Simulation summary

| formula | space group | system | functional | remark | substitution energy [eV] |
|---|---|---|---|---|---|
| La8RuIrPt2 | P2/m | silver dopant on a platinum site, 1 in every 8 substituted | rev-vdW-DF2 | doubtful: it includes the strain energy of another functional's geometry | 2.19 |
| tetra-auricupride (AuCu) | - | cadmium dopant on a gold site, 1 in every 16 substituted | DFT (r2SCAN) | - | 0.09 |
| Pt3ZrTeSe7 | P3m1 | sulfur dopant on a selenium site (site 7 of 7), 1 in every 21 substituted | r2SCAN+D3(BJ) | - | -0.05 |
| RuRhNi2Al4 | P4/mmm | copper dopant on a ruthenium site, 1 in every 4 substituted | optB86b-vdW | doubtful: it includes the strain energy of another functional's geometry | 0.88 |
| Ca2SnO4 | Pbam | bismuth dopant on a calcium site, 1 in every 8 substituted | vdW-DF | doubtful: it includes the strain energy of another functional's geometry | 6.29 |
| Cd4SSe3 | Pmm2 | chlorine dopant on a sulfur site, 1 in every 4 substituted | r2SCAN+D3(BJ) | doubtful | 0.63 |
| MoO2 | R3m | selenium dopant on an oxygen site (site 1 of 2), 1 in every 24 substituted | DFT (LDA) | doubtful: it includes the strain energy of another functional's geometry | 3.16 |
| D022 TiAl3 | - | tungsten dopant on a titanium site, 1 in every 9 substituted | hybrid DFT (HSE06) | - | 0.67 |
| PtRh2S4 | I41/amd | arsenic dopant on a sulfur site, 1 in every 16 substituted | DFT-PBEsol | - | 0.51 |
| ScIn2GaN4 | Cm | magnesium dopant on a scandium site, 1 in every 4 substituted | DFT (LDA) | doubtful: it includes the strain energy of another functional's geometry | 3.13 |
| Zr4ZnN3 | P63/mmc | nickel dopant on a zinc site, 1 in every 6 substituted | DFT (r2SCAN) | - | 0.79 |
| wurtzite BeO | P63mc | germanium dopant on a beryllium site, 1 in every 36 substituted | TM | doubtful: it includes the strain energy of another functional's geometry | 7.68 |
| Nb5Se4 | I4/m | bismuth dopant on a niobium site (7-fold site), 1 in every 15 substituted | PET-OMat-S (machine-learned potential) | - | 3.21 |
| Ca3AlO | Pm-3m | Ta substituting for Ca, 1 in 24 | MACE-MPA-0 (machine-learned potential) | - | 2.25 |
| Nb3Se4 | P63/m | P substituting for Se (6-fold site), 1 in 24 | SOGGA11 | doubtful: it includes the strain energy of another functional's geometry | 0.04 |
| Cu2Al2Se3Te | C2 | bromine dopant on a selenium site (site 2 of 2), 1 in every 12 substituted | rev-vdW-DF2 | doubtful: it includes the strain energy of another functional's geometry | 1.41 |